cubic diindium trioxide, O_i–Ti_In pair, charge +2, spin 1/2, on the In site with 6 O at a mean 2.19 Å, about C1 symmetry, nucleus: In with 6 O at 2.10 to 2.31 Å, 4.52 Å from the atom with the most spin
functional: hybrid DFT (HSE06)
remark: the isotropic part lacks core polarization
A(¹¹⁵In) principal value (smallest in magnitude): -11.2 MHz
principal ¹¹⁵In hyperfine coupling constant of intermediate magnitude: -11.2 MHz
largest-magnitude principal component of the indium-115 hyperfine interaction: -11.6 MHz